Rh<sub>2</sub>Th (P6<sub>3</sub>/mmc, no. 194)
functional: r²SCAN
density of states within about 0.2 eV of the Fermi level: 0.251 states/eV per atom

PdSeTe (11-20) surface (P3m1, no. 156), film thickness 7.8 Å
functional: GGA-PBE
density of states within about 0.2 eV of the Fermi level: 0.523 states/eV per atom

CsCl-type RuSi (110) surface (Pm-3m, no. 221), film thickness 4.1 Å
functional: GGA-PBE
density of states within about 0.2 eV of the Fermi level: 0.773 states/eV per atom

Ag<sub>2</sub>Au<sub>3</sub>In<sub>3</sub>Pd<sub>4</sub> (010) surface (Imm2, no. 44), film thickness 18.9 Å
functional: GGA-PBE
density of states within about 0.2 eV of the Fermi level: 0.385 states/eV per atom

VCoSi (Pnma), (100) surface, 5.9 Å film
functional: WC
remark: doubtful
density of states within about 0.2 eV of the Fermi level: 0.782 states/eV per atom

CoPdSi<sub>2</sub> (100) surface (P2<sub>1</sub>, no. 4), film thickness 4.6 Å
functional: GGA-PBEsol
density of states within about 0.2 eV of the Fermi level: 0.523 states/eV per atom

CoCuP<sub>2</sub>Y (100) surface (I-4m2, no. 119), film thickness 7.7 Å
functional: GGA-PBE
density of states within about 0.2 eV of the Fermi level: 0.572 states/eV per atom

Cu (Fm-3m), (111) surface, 4.2 Å film
functional: RPBE
density of states within about 0.2 eV of the Fermi level: 0.350 states/eV per atom